DFT results

Calculations on Cu diffusion along the Σ7 (321)[-111] symmetric tilt grain boundary in fcc Rh with RPBE (remark: the same calculation in r2SCAN missed its lab check; may depend on the cell's width) yield a migration barrier of the Cu interstitial or interstitialcy (along [1-45]) of 1.73 eV.